Task: estimate the DFT (r2SCAN) result for Mg7Ga4 [P-6m2].
Answer: states at the Fermi level 0.28 per eV per atom

Q: What does r2SCAN+rVV10 give for C$_{15}$H$_{17}$FN$_{2}$O$_{2}$ [P-1, triclinic]?
A: The electrons per atom (filled shells, N 2p) is 3.2, the band centre from the valence band top (filled shells, N 2p) is -5.31 eV, the electrons per atom (filled shells, F 2p) is 5.2 and the band centre from the valence band top (filled shells, F 2p) is -6.47 eV.